HSE06+SOC predicts that NbCu3Te3Se (#160) has an intrinsic conductivity normalised by the relaxation time τ at 900 K of 0.0013 ×10¹⁸ per Ω m s.